DFT results

Cs$_{3}$K$_{3}$Pd$_{2}$PtC$_{6}$ (C2), temperature: 300 by DFT (r2SCAN) → lattice thermal conductivity in its best direction at 300 K by the Boltzmann equation in r2SCAN 2.50 W/(m K), mean lattice thermal conductivity with one isotope of each element at 300 K by the Boltzmann equation in r2SCAN 1.77 W/(m K), share of the heat-carrying phonons' scattering that is by four-phonon collisions at 300 K by the Boltzmann equation in r2SCAN 19.7 %, free path beyond which half of the heat is carried at 300 K by the Boltzmann equation in r2SCAN 7.1 nm, lattice thermal conductivity along a at 300 K by the Boltzmann equation in r2SCAN 2.31 W/(m K), lattice thermal conductivity along b at 300 K by the Boltzmann equation in r2SCAN 2.50 W/(m K)
Ca$_{2}$TaNbO$_{4}$F$_{2}$ (Pm), temperature: 300 by DFT (r2SCAN) → lattice thermal conductivity in its best direction at 300 K by the Boltzmann equation in r2SCAN 10.46 W/(m K), mean lattice thermal conductivity with one isotope of each element at 300 K by the Boltzmann equation in r2SCAN 7.77 W/(m K), share of the heat-carrying phonons' scattering that is by four-phonon collisions at 300 K by the Boltzmann equation in r2SCAN 6.7 %, free path beyond which half of the heat is carried at 300 K by the Boltzmann equation in r2SCAN 41.1 nm, lattice thermal conductivity along a at 300 K by the Boltzmann equation in r2SCAN 10.33 W/(m K), lattice thermal conductivity along b at 300 K by the Boltzmann equation in r2SCAN 10.46 W/(m K)
Li$_{2}$MgNbO$_{2}$F$_{3}$ (Imm2), temperature: 300 by DFT (r2SCAN) → lattice thermal conductivity in its best direction at 300 K by the Boltzmann equation in r2SCAN 7.88 W/(m K), mean lattice thermal conductivity with one isotope of each element at 300 K by the Boltzmann equation in r2SCAN 4.82 W/(m K), share of the heat-carrying phonons' scattering that is by four-phonon collisions at 300 K by the Boltzmann equation in r2SCAN 22.6 %, free path beyond which half of the heat is carried at 300 K by the Boltzmann equation in r2SCAN 7.4 nm, lattice thermal conductivity along a at 300 K by the Boltzmann equation in r2SCAN 7.88 W/(m K), lattice thermal conductivity along b at 300 K by the Boltzmann equation in r2SCAN 1.63 W/(m K)
gamma-yttrium pyrosilicate by DFT (r2SCAN) → lattice thermal conductivity in its best direction at 300 K by the Boltzmann equation in r2SCAN 6.59 W/(m K)